Crystal  Case  Method  Remark  Result
CH₃C(O)CHC(CH₂)O adsorbed on Si-precovered Ru(0001) with 15.7 Si atoms per nm²  slab cell with a surface area of 1.59 nm²  rev-vdW-DF2  the search may have missed a lower arrangement of the layer  net atoms-in-molecules (AIM) charge of the adsorbate -2.80 e; work-function difference between the surface with and without the adsorbate -0.49 eV; maximum harmonic vibrational wavenumber of the adsorbate 3056 1/cm
HfCp(NMe2)3 adsorbed on amorphous SiO2 with 4.1 Si-CH3 per nm²  molecular adsorption, coverage 0.69 nm⁻²  r2SCAN+rVV10  one small patch, and a learned potential made the glass  net QTAIM charge of the adsorbate 0.02 e; vacuum energy level shift on adsorption 0.10 eV
atomic Cl adsorbed on bare zinc-blende ZnS(110)  adsorbate loading of 0.82 per nm²  r2SCAN+rVV10  the gap nearly closes, so it's sensitive to the cell and method  net QTAIM charge of the adsorbate -0.54 e; vacuum energy level shift on adsorption 0.55 eV; absolute Hirshfeld spin moment of the adsorbate 0.18 Bohr magnetons
Ni(CO)₃ adsorbed on the Ni/Si-terminated NiSi(111) surface  -  rev-vdW-DF2  some starts fell apart, so it may be short-lived  net atoms-in-molecules (AIM) charge of the adsorbate -0.80 e; work-function difference between the surface with and without the adsorbate, one adsorbate per 1.16 nm² 0.34 eV; maximum harmonic vibrational wavenumber of the adsorbate 2032 1/cm
SiH3(NMe2) adsorbed on TiN(111), with a full layer of O in the places of the next N  coverage 1.08 per nm², intact  r2SCAN+rVV10  an idealized termination; a bond of the surface opens  net QTAIM charge of the adsorbate 0.20 e; ΔΦ_ads -2.22 eV
BHN(CH₃)₂ on W(110)  -  rev-vdW-DF2  -  net atoms-in-molecules (AIM) charge of the adsorbate -0.62 e; work-function difference between the surface with and without the adsorbate, one adsorbate per 1.14 nm² -0.78 eV; maximum harmonic vibrational wavenumber of the adsorbate 3007 1/cm
H atom adsorbed on Ir(111) at a CO precoverage of 5.8 nm⁻²  slab cell with a surface area of 1.03 nm²  rev-vdW-DF2  -  net atoms-in-molecules (AIM) charge of the adsorbate -0.07 e; work-function difference between the surface with and without the adsorbate 0.00 eV; maximum harmonic vibrational wavenumber of the adsorbate 2104 1/cm
SiH(NMe2)3 adsorbed on fluorinated monoclinic HfO2(001), with 7.6 bridging F per nm²  coverage 0.95 per nm², intact  r2SCAN+rVV10  partly dissociated, with a bond stretched by over 18%; one of several forms of this termination; the surface is metastable, as it has a lower form  net QTAIM charge of the adsorbate 0.34 e; vacuum energy level shift on adsorption -0.91 eV
1,2,4-triazole adsorbed on Si(100)-(2×1), with one H on each dimer atom  molecular adsorption, coverage 0.85 nm⁻²  r2SCAN+rVV10  -  net QTAIM charge of the adsorbate 0.01 e; vacuum energy level shift on adsorption -0.57 eV
CH₃CCHCCH₂ adsorbed on the Al/Ir-terminated IrAl(110) surface  -  rev-vdW-DF2  -  net atoms-in-molecules (AIM) charge of the adsorbate -0.79 e; work-function difference between the surface with and without the adsorbate, one adsorbate per 1.02 nm² -0.69 eV; maximum harmonic vibrational wavenumber of the adsorbate 3022 1/cm
atomic C coadsorbed with 10.7 preadsorbed O atoms per nm² on Mo(110)  slab cell with a surface area of 1.12 nm²  rev-vdW-DF2  the layer has a lower arrangement that the search missed  net atoms-in-molecules (AIM) charge of the adsorbate -1.37 e; work-function difference between the surface with and without the adsorbate 0.14 eV; maximum harmonic vibrational wavenumber of the adsorbate 813 1/cm
GaEt3 adsorbed on bare Rh(111)  molecular adsorption, coverage 1.01 nm⁻²  r2SCAN+rVV10  at best metastable, as a reacted form is lower in r2SCAN+rVV10  net QTAIM charge of the adsorbate 0.09 e; ΔΦ_ads -1.27 eV
hexafluorobutadiene adsorbed on AlN(0001), with NH2 on three in four of the top Al atoms and NH3 on the rest  coverage 1.00 per nm², intact  r2SCAN+rVV10  the slab has an unscreened polarization field; at best metastable, as a reacted form is lower in r2SCAN+rVV10  net QTAIM charge of the adsorbate -0.04 e; vacuum energy level shift on adsorption 0.06 eV
AlHCl on Co(0001)  -  rev-vdW-DF2  -  net atoms-in-molecules (AIM) charge of the adsorbate 0.48 e; work-function difference between the surface with and without the adsorbate, one adsorbate per 0.85 nm² 0.07 eV; maximum harmonic vibrational wavenumber of the adsorbate 1874 1/cm
Rh(CH₃CH(CH₂)CH₃)(PF₃)₂ adsorbed on a (110)-oriented RhAl substrate with a mixed Al/Rh terminating layer  -  rev-vdW-DF2  -  net atoms-in-molecules (AIM) charge of the adsorbate -0.81 e; work-function difference between the surface with and without the adsorbate, one adsorbate per 1.77 nm² 0.05 eV; maximum harmonic vibrational wavenumber of the adsorbate 3003 1/cm
CoCp(CO)2 adsorbed on bare Cu2O(111)  molecular adsorption, coverage 0.81 nm⁻²  r2SCAN+rVV10  the surface is metastable, as it has a lower form; a bond of the surface opens  net QTAIM charge of the adsorbate 0.33 e; vacuum energy level shift on adsorption -0.82 eV
PH3 adsorbed on bare bixbyite In2O3(111)  coverage 0.56 per nm², intact  r2SCAN+rVV10  electrons probably enter the slab's conduction band, so it's sensitive to the cell and method; a lower structure may have been missed; a bond of the surface opens  net QTAIM charge of the adsorbate 1.53 e; vacuum energy level shift on adsorption -1.20 eV
CH₂CHC adsorbate on an ε-TaN(101̄1) slab with N termination  -  rev-vdW-DF2  -  net atoms-in-molecules (AIM) charge of the adsorbate -1.53 e; work-function difference between the surface with and without the adsorbate, one adsorbate per 1.12 nm² 0.19 eV; maximum harmonic vibrational wavenumber of the adsorbate 3052 1/cm
atomic H adsorbed on Mo/Si-terminated tetragonal MoSi2(110)  -  rev-vdW-DF2  -  net atoms-in-molecules (AIM) charge of the adsorbate -0.34 e; work-function difference between the surface with and without the adsorbate, one adsorbate per 1.25 nm² 0.17 eV; maximum harmonic vibrational wavenumber of the adsorbate 1668 1/cm
CH₄ on the clean rutile SnO₂(110) surface  molecular adsorption, coverage 0.78 nm⁻²  r2SCAN+rVV10  -  net QTAIM charge of the adsorbate 0.04 e; vacuum energy level shift on adsorption -0.30 eV
AlMe3 adsorbed on fluorinated α-Al2O3(0001), with 5.1 terminal F and 5.1 bridging F per nm²  coverage 0.73 per nm², intact  r2SCAN+rVV10  partly dissociated, with a bond stretched by over 18%; at best metastable, as a reacted form is lower in r2SCAN+rVV10  net QTAIM charge of the adsorbate 0.16 e; vacuum energy level shift on adsorption -1.22 eV
NbCl₅ on clean RuAl(110)  molecular adsorption, coverage 1.00 nm⁻²  r2SCAN+rVV10  at best metastable, as a reacted form is lower in r2SCAN+rVV10  net QTAIM charge of the adsorbate -0.86 e; ΔΦ_ads 0.89 eV
iPrOH adsorbed on amorphous Si2N2O with 1.7 NH2, 3.4 OH and 3.4 NH per nm²  molecular adsorption, coverage 0.85 nm⁻²  r2SCAN+rVV10  one small patch, and a learned potential made the glass; the surface is metastable, as it has a lower form  net QTAIM charge of the adsorbate 0.03 e; vacuum energy level shift on adsorption -0.23 eV
GaCl₃ adsorbed on a bare TiSi₂ (C54) (001) slab  molecular adsorption, coverage 0.64 nm⁻²  r2SCAN+rVV10  the thin slab distorts; the surface is metastable, as it has a lower form; at best metastable, as a reacted form is lower in r2SCAN+rVV10  net QTAIM charge of the adsorbate -0.91 e; ΔΦ_ads 0.73 eV